First-principles data

Compound & Case & Functional & Remark & E_seg vs. slab center (negative favors segregation) [eV per La] \\
\hline
a free-standing (001) film of 6 cation layers cut from polar orthorhombic (Pca21) ZrO2 & polar axis c, 1×2 cell, with 2 × (OH⁻ added on the positive face and H⁺ added on the negative face), doped with 1 La for Zr and 1 F for O per 53 Å² cell, dopants in the outermost cation layer at the polarization's negative face & one-shot HSE06 on r2SCAN+rVV10 orbitals and geometries & the same calculation in r2SCAN+rVV10 missed its lab check; includes a rearrangement of a face with the dopants in the middle & -1.648 \\